Computed values

Formula & Symmetry & Case & lab value & Method & Result \\
\hline
Al3Ga5Se5S3 & P3m1 & uniaxially strained by +1.5% along [1-100], zero transverse strain & - & rev-vdW-DF2 & theoretical band gap 1.00 eV \\
wurtzite HgTe & - & - & HgTe (F-43m): shear modulus = 14.6 GPa (290 K, Hill average from single-crystal stiffnesses), Young's modulus = 39.4 GPa (290 K, Hill average from single-crystal stiffnesses) & SOGGA & shear modulus (Hill average) 13.69 GPa; Young's modulus (Hill average) 37.14 GPa; elastic constant C11 62.58 GPa; elastic constant C12 37.44 GPa; elastic constant C13 28.71 GPa; elastic constant C33 74.43 GPa \\